Calculated properties

- Na5LiCl6 in C2/m: HSE theoretical energy gap 6.66 eV
- Zr4SnSe8 (zirconium tin selenide) in R-3m, no. 166: HSE theoretical energy gap 0.00 eV